Calculated properties

According to BLYP+D3, triclinic Cd6S5Te in P1, triclinic has a mean electron effective mass of 0.10 m_e.
At the r2SCAN+rVV10 level, rhombohedral SnHfO3 in R-3, rhombohedral shows a mean electron effective mass of 0.98 m_e.
At the r²SCAN level, monoclinic InGaAl2P3As in Cm, monoclinic (remark: doubtful) shows a mean electron effective mass of 0.35 m_e.
At the PBE+D3(BJ) level, a 2D slab of monoclinic In2GaSe3 in Cm, monoclinic (1 layer) shows a mean electron effective mass of 0.17 m_e.
According to GGA-PBE, monoclinic InSc3Al2N6 in Cm, monoclinic has a mean electron effective mass of 0.35 m_e.
At the GGA-PBE level, orthorhombic Y2TaNbO8 in C222, orthorhombic (remark: doubtful) shows a mean electron effective mass of 0.50 m_e.
According to rev-vdW-DF2, orthorhombic ScBiO2Se in Cmcm, orthorhombic has a mean electron effective mass of 0.52 m_e.
According to LAK, a 2D slab of orthorhombic SnSe in Pnma, orthorhombic (4 layers) (remark: doubtful) has a mean electron effective mass of 1.81 m_e.
At the GGA-PBEsol level, a 2D slab of MoSeTe shows a mean electron effective mass of 0.59 m_e.
According to GGA-PBEsol, YSi2TaO8 in I-4 (remark: doubtful) has a mean electron effective mass of 4.15 m_e.
At the PBE+D3(BJ) level, monoclinic InGa5Se6 in Cm, monoclinic shows a mean electron effective mass of 0.10 m_e.
According to GGA-PBEsol, monoclinic Mg2SnGeO6 in Cm, monoclinic (remark: doubtful: this method may have relaxed the cell to another structure than the given one) has a mean electron effective mass of 0.28 m_e.
At the PBE+D4 level, orthorhombic GaAl3PSb3 in Amm2, orthorhombic (remark: doubtful: the gap is so narrow that the bands may be inverted) shows a mean electron effective mass of 0.18 m_e.
According to PBE+D3(BJ), monoclinic MgSiO3 in C2/m, monoclinic has a mean electron effective mass of 0.38 m_e.
According to GGA-PBE, InGa2AlO6 in Cm has a mean electron effective mass of 0.25 m_e.
At the AM05 level, MgZnSi2O6 in R3 shows a mean electron effective mass of 0.38 m_e.
According to optB86b-vdW, hexagonal InGaSe2 in P6_3mc, hexagonal has a mean electron effective mass of 0.07 m_e.
According to r²SCAN, a 2D slab of orthorhombic W2Se3Te in Pmn2_1, orthorhombic (2 layers) (remark: doubtful) has a mean electron effective mass of 0.51 m_e.
At the r²SCAN level, monoclinic Mg2Cd2HgTeSe4 in C2, monoclinic shows a mean electron effective mass of 0.14 m_e.
At the r²SCAN level, orthorhombic AlNbO4 in Cmmm, orthorhombic shows a mean electron effective mass of 0.92 m_e.
According to GGA-PBEsol, trigonal Rb2Pb2Sn2O7 in P-3, trigonal has a mean electron effective mass of 0.83 m_e.
At the PBEsol+D3(BJ) level, tetragonal CsK2RbI2Br2 in I-4m2, tetragonal shows a mean electron effective mass of 0.35 m_e.
According to r2SCAN+rVV10, a 2D slab of orthorhombic WMoS4 in Pmmn, orthorhombic (2 layers) has a mean electron effective mass of 0.42 m_e.
At the r²SCAN level, orthorhombic Rb2Al2As2O7 in Imm2, orthorhombic shows a mean electron effective mass of 1.13 m_e.
At the GGA-PBEsol level, rhombohedral NiSnBr6 in R3, rhombohedral shows a mean electron effective mass of 2.39 m_e.
According to GGA-PBEsol, monoclinic InAlO3 in Cm, monoclinic has a mean electron effective mass of 0.26 m_e.
At the GGA-PBE level, monoclinic Ga2Al3NP4 in Cm, monoclinic (remark: doubtful) shows a mean electron effective mass of 0.19 m_e.
According to r²SCAN, ScAgP2S6 in P-31c has a mean electron effective mass of 2.34 m_e.
At the PBEsol+D3(BJ) level, tetragonal Zn4TeSeS2 in P-42m, tetragonal shows a mean electron effective mass of 0.14 m_e.
At the PBEsol+D3 level, a 2D slab of brucite MgH2O2 (1 layer) shows a mean electron effective mass of 0.60 m_e.
At the PBE+D3(BJ) level, a 2D slab of monoclinic Sb2OTe2 in C2/m, monoclinic (1 layer) shows a mean electron effective mass of 0.78 m_e.
According to r2SCAN+rVV10, a 2D slab of monoclinic Sn2S3Se in Cm, monoclinic (2 layers) (remark: doubtful) has a mean electron effective mass of 0.37 m_e.